Calculated properties

crystal, space group, theory, result
tetragonal La5Ga2Sb, I4/mcm, r²SCAN, first-neighbor distance r(Ga–Ga) 3.04 angstrom; shortest La–Ga distance 3.19 angstrom; shortest La–Sb distance 3.45 angstrom
monoclinic C9H4S4, C2/c, r2SCAN+rVV10, shortest C–H distance 1.08 angstrom; first-neighbor distance r(C–C) 1.37 angstrom; shortest C–S distance 1.65 angstrom
hexagonal CaMgGa4, P-6m2, r²SCAN, first-neighbor distance r(Ga–Ga) 2.60 angstrom; shortest Mg–Ga distance 2.87 angstrom; shortest Ca–Ga distance 2.95 angstrom
monoclinic Tl2HgBr2, P21/m, r2SCAN+rVV10, shortest Tl–Br distance 3.11 angstrom; first-neighbor distance r(Hg–Hg) 3.17 angstrom
tetragonal Mg30NiTiO32, P4/mmm, r2SCAN+U, shortest Ti–O distance 1.93 angstrom; shortest Mg–O distance 2.04 angstrom; shortest Ni–O distance 2.16 angstrom
trigonal KSO3Cl, P-3m1, r²SCAN, shortest S–O distance 1.45 angstrom; shortest S–Cl distance 2.12 angstrom; shortest K–O distance 2.72 angstrom
tetragonal LiPrTiO4, P4/nmm, r²SCAN, shortest Ti–O distance 1.78 angstrom; shortest Li–O distance 2.00 angstrom; shortest Pr–O distance 2.38 angstrom
Ba3RhO6, C2/m, r²SCAN, shortest Rh–O distance 1.93 angstrom; shortest Ba–O distance 2.55 angstrom
trigonal BaLaAu2Zn2, P-3m1, r²SCAN, shortest Au–Zn distance 2.67 angstrom; shortest La–Au distance 3.22 angstrom; shortest Ba–Zn distance 3.54 angstrom
triclinic C14H30N4O10, P-1, r2SCAN+rVV10, shortest H–O distance 0.99 angstrom; shortest H–N distance 1.03 angstrom; shortest C–H distance 1.08 angstrom; shortest C–O distance 1.26 angstrom; first-neighbor distance r(C–C) 1.39 angstrom
Y2MgRuC, P4/mmm, r²SCAN, shortest Ru–C distance 1.96 angstrom; shortest Y–C distance 2.52 angstrom; shortest Y–Mg distance 3.19 angstrom
orthorhombic NaOs2O2Cl6, Immm, r2SCAN+rVV10, shortest Os–O distance 1.82 angstrom; shortest Os–Cl distance 2.34 angstrom; shortest Na–Cl distance 2.97 angstrom